Al0.375Ga0.625As0.875Sb0.125/GaAs0.8125Sb0.1875 on InP(001)
functional: HSE06 + SOC
CBO (GaAs₀.₈₁₂₅Sb₀.₁₈₇₅ − Al₀.₃₇₅Ga₀.₆₂₅As₀.₈₇₅Sb₀.₁₂₅): -0.334 eV
VBO (Al₀.₃₇₅Ga₀.₆₂₅As₀.₈₇₅Sb₀.₁₂₅ − GaAs₀.₈₁₂₅Sb₀.₁₈₇₅): -0.199 eV
calculated bandgap of Al₀.₃₇₅Ga₀.₆₂₅As₀.₈₇₅Sb₀.₁₂₅: 1.123 eV
calculated bandgap of GaAs₀.₈₁₂₅Sb₀.₁₈₇₅: 0.590 eV

F-43m AlAs(110) on F-43m GaAs(110)
functional: HSE06
VBO (AlAs − GaAs): -0.55 eV
lab value: the interface of AlAs with GaAs: valence band offset = 0.55 eV (GaAs's edge is the higher, approximate, (001) superlattice, photoluminescence)

orthorhombic PbZrO₃ (001) deposited on cubic ZnGa₂O₄ (100)
functional: r2SCAN+rVV10
ideal work of separation (W_sep): 1.87 J/m²
shortest distance across the interface: 1.88 Å
interfacial dipole energy: -1.57 eV

AlAs/In0.5625Al0.4375P on GaAs(001)
functional: HSE06 + SOC
CBO (In₀.₅₆₂₅Al₀.₄₃₇₅P − AlAs): 0.093 eV
VBO (AlAs − In₀.₅₆₂₅Al₀.₄₃₇₅P): 0.138 eV
calculated bandgap of AlAs: 1.971 eV
calculated bandgap of In₀.₅₆₂₅Al₀.₄₃₇₅P: 2.203 eV

orthorhombic Ag₃PS₄ (010) deposited on cubic Si (111)
functional: r2SCAN+rVV10
shortest distance across the interface: 2.12 Å

a-Al₂O₃–Rh₃Cr interface
functional: r2SCAN
remark: a learned potential made the glass; this method failed a lab check: effective work function on HfO₂
effective work function (EWF): 4.700 eV

hexagonal Tm (101̄0) deposited on monoclinic NbSb₂ (201̄)
functional: r2SCAN+rVV10
ideal work of separation (W_sep): 2.63 J/m²
shortest distance across the interface: 2.84 Å
interfacial contact potential: -1.23 eV

a-Al₂O₃–crystalline HfAlN₂ interface, with 2 interfacial O atoms per nm²
functional: r2SCAN with HSE06 band edges
remark: a learned potential made the glass; doubtful
hole barrier height: 5.248 eV

rock-salt LiI (110) deposited on orthorhombic Pb₃O₄ (100)
functional: r2SCAN+rVV10
ideal work of separation (W_sep): 0.46 J/m²
shortest distance across the interface: 1.88 Å
interfacial dipole energy: 0.36 eV

TiRe contact on 4H-SiC (0001)
functional: r2SCAN
interface energy per unit area: 1.63 J/m²

bcc V (100) deposited on orthorhombic Ag₂GeS₃ (110)
functional: r2SCAN+rVV10
shortest distance across the interface: 2.27 Å
interfacial dipole energy: -0.96 eV

trigonal Sb₂Te (0001) deposited on cubic RuAl (110)
functional: r2SCAN+rVV10
ideal work of separation (W_sep): 1.75 J/m²
shortest distance across the interface: 2.57 Å
interfacial contact potential: -0.65 eV